Simulation summary

[r2SCAN+D3(BJ)] AtBiS (P21/m, monoclinic), +4.5% uniaxial strain along [100]: lattice constant a = 7.407 Å, lattice constant b = 4.194 Å, lattice constant c = 7.273 Å, density = 6.690 g/cm³, mean distance to the nearest neighbour = 2.880 Å, shortest distance from At to its first shell of neighbours = 3.314 Å
[GGA-PBEsol] CoNiO2Te2 (P4mm, tetragonal), -2.4% biaxial strain in the (001) plane: volume = 17 Å³ per atom
[r²SCAN] AuGeSc (F-43m, cubic): formation energy = -0.8 eV per atom
[Hartree-Fock] Cs4Sn4BrCl11 (Pm): volume = 39 Å³ per atom
[MACE-MPA-0 (machine-learned potential)] CdOSc2 (R3m, rhombohedral): shear modulus (Hill average) = 53.64 GPa, Young's modulus (Hill average) = 138.6 GPa, elastic constant C11 = 205.4 GPa, elastic constant C12 = 91.06 GPa, elastic constant C13 = 61.62 GPa, elastic constant C33 = 169.5 GPa
[MS1] LiSSeY (R3m, rhombohedral): mean electron effective mass = 0.48 electron masses
[HSE] CrTiCN (R3m), at 7.5 GPa: volume = 9 Å³ per atom
[SG4] CdHg5Se3Te3 (P3m1): formation energy = -0.2 eV per atom